With HSE06 + transition-state theory with a kT/h prefactor, we obtain for a germanium dangling bond back-bonded to three germanium atoms near the interface of Al2O3 with Ge(001) (0.7 Å into the Ge from interface 1, the upper (001) face of Ge against Al2O3, total charge 0, reaction: Ge-H → bare Ge + H on a nearby anion) (remark: one path at one site in one model; not checked against measurements) a log10 of the ZPE-corrected reverse rate constant in s⁻¹ at 125 °C of -1.8 and a log10 of the ZPE-corrected reverse rate constant in s⁻¹ at 400 °C of 4.5.

With r2SCAN+rVV10 + transition-state theory with a kT/h prefactor, we obtain for a Si dangling bond (backed by three Si) near the interface of Al2O3 on Si(001) (0.5 Å into the Si from interface 2, the lower (001) face of Si against Al2O3, total charge 0, reaction: Si-H + H2O → Si-OH + H2) (remark: one path at one site in one model; not checked against measurements) a log10 of the ZPE-corrected reverse rate constant in s⁻¹ at 125 °C of -14.1 and a log10 of the ZPE-corrected reverse rate constant in s⁻¹ at 400 °C of -2.8.

With HISS + transition-state theory with a kT/h prefactor, we obtain for an O vacancy near the interface of HfO2/SiO2 on Si0.5Ge0.5(001) strained to Si (0.3 Å into the Si0.5Ge0.5 from interface 1, the upper (001) face of Si0.5Ge0.5 against SiO2, total charge +1, reaction: Si-H-Si → Si-Si + H on a nearby anion) (remark: one path at one site in one model; the products have a lower arrangement; not checked against measurements) a log10 of the ZPE-corrected reverse rate constant in s⁻¹ at 125 °C of -4.6 and a log10 of the ZPE-corrected reverse rate constant in s⁻¹ at 400 °C of 2.8.